First-principles data

When gaseous AlH(NEt2) (name: (diethylamido)hydridoaluminium) is calculated with ωB97X-D3(BJ), the zero-point energy is 3.973 eV.

We ran ωB97X-D3(BJ) on gaseous ZrCl3I (name: trichloroiodozirconium) and found that its zero-point energy is 0.124 eV, its lowest harmonic wavenumber is 76 cm-1 and its highest harmonic wavenumber is 440 cm-1.